{"compound": "B1 tantalum carbide", "system": "(110) face, 14.1 Å film", "method": "DFT (PBEsol)", "mean density of states in a window of roughly ±0.2 eV centred on E_F [states/eV per atom]": 0.392}